Calculated properties

Crystal  Space group  Case  Functional  Remark  Result
columbium  Im-3m  interstitial fluorine diffusion  r²SCAN+rVV10 on rescaled r²SCAN geometries  not checked against measurements  migration energy for three-dimensional diffusion excluding zero-point energy 0.60 eV; activation energy for three-dimensional migration including r2SCAN zero-point energy 0.60 eV
zirconium  P63/mmc  interstitial fluorine diffusion  RPBE on rescaled r²SCAN geometries  not checked against measurements  migration energy for three-dimensional diffusion excluding zero-point energy 1.06 eV; activation energy for three-dimensional migration including r2SCAN zero-point energy 1.06 eV
ditantalum carbide  P-3m1  interstitial nitrogen diffusion  RPBE on rescaled r²SCAN geometries  not checked against measurements  migration energy for three-dimensional diffusion excluding zero-point energy 3.62 eV; activation energy for three-dimensional migration including r2SCAN zero-point energy 3.60 eV
IrO2  P42/mnm  P migration by the interstitial mechanism  r2SCAN  not checked against measurements; reaching this path from the most stable site may cost more  migration energy for three-dimensional diffusion excluding zero-point energy 2.94 eV; zero-point-corrected energy barrier to three-dimensional migration 2.90 eV
titanium  P63/mmc  interstitial argon diffusion  PBEsol on rescaled r²SCAN geometries  not checked against measurements  migration energy for three-dimensional diffusion excluding zero-point energy 1.00 eV; activation energy for three-dimensional migration including r2SCAN zero-point energy 0.98 eV
Ti2N  P42/mnm  Cl migration by the interstitial mechanism, at rest Cl takes a site of N and pushes that atom out  PBEsol on rescaled r²SCAN geometries  not checked against measurements; the lowest interstitial has a host atom off its site, which may take a high barrier to reach; in the undisturbed crystal it would dissolve less, bind to vacancies more strongly and perhaps move faster; reaching this path from the most stable site may cost more  migration energy for three-dimensional diffusion excluding zero-point energy 2.81 eV; activation energy for three-dimensional migration including r2SCAN zero-point energy 2.80 eV
NbB2  P6/mmm  H migration by the interstitial mechanism  r2SCAN  not checked against measurements; the real crystal is probably full of vacancies, unlike this ideal one  migration energy for three-dimensional diffusion excluding zero-point energy 1.18 eV; zero-point-corrected energy barrier to three-dimensional migration 1.17 eV
tantalum diboride  P6/mmm  interstitial carbon diffusion  r²SCAN+rVV10 on rescaled r²SCAN geometries  not checked against measurements; the real crystal is probably full of vacancies, unlike this ideal one  migration energy for three-dimensional diffusion excluding zero-point energy 0.85 eV; activation energy for three-dimensional migration including r2SCAN zero-point energy 0.81 eV
Pd2Si  P-62m  Cl migration by the interstitial mechanism, on the way Cl takes a site of Pd and pushes that atom out  RPBE on rescaled r²SCAN geometries  not checked against measurements; the whole cell distorts at a saddle, so it may depend much on the cell's size; the small cell strains the saddle, raising its energy; one hop wasn't confirmed by a DFT saddle, so a barrier may be higher; a lower path may have been missed  migration energy for three-dimensional diffusion excluding zero-point energy 1.99 eV; activation energy for three-dimensional migration including r2SCAN zero-point energy 1.98 eV
vanadium disilicide  P6222  interstitial sulfur diffusion, S kicks out Si and takes its lattice site en route  PBEsol on rescaled r²SCAN geometries  not checked against measurements; an unconverged hop may be higher; reaching this path from the most stable site may cost more  migration energy for three-dimensional diffusion excluding zero-point energy 0.73 eV; activation energy for three-dimensional migration including r2SCAN zero-point energy 0.73 eV
PtAl2  Fm-3m  O migration by the interstitial mechanism  PBEsol on rescaled r²SCAN geometries  not checked against measurements; the lowest interstitial has a host atom off its site, which may take a high barrier to reach; in the undisturbed crystal it would dissolve less, bind to vacancies more strongly and perhaps move faster; reaching this path from the most stable site may cost more  migration energy for three-dimensional diffusion excluding zero-point energy 0.89 eV; activation energy for three-dimensional migration including r2SCAN zero-point energy 0.87 eV
nickel  Fm-3m  interstitial iodine diffusion, ferromagnetic state, relaxed minimum in which I takes over a Ni lattice site and expels that Ni atom  r²SCAN on rescaled RPBE geometries  not checked against measurements; the lowest interstitial has a host atom off its site, which may take a high barrier to reach; in the undisturbed crystal it would dissolve less, bind to vacancies more strongly and perhaps move faster; the small cell strains the interstitial, raising its energy; the small cell strains the saddle, raising its energy; this functional tends to overestimate metals' moments  migration energy for three-dimensional diffusion excluding zero-point energy 0.92 eV; activation energy for three-dimensional migration including RPBE zero-point energy 0.92 eV
nickel monoaluminide  Pm-3m  interstitial helium diffusion  r²SCAN+rVV10 on rescaled r²SCAN geometries  not checked against measurements  migration energy for three-dimensional diffusion excluding zero-point energy 0.05 eV; activation energy for three-dimensional migration including r2SCAN zero-point energy 0.01 eV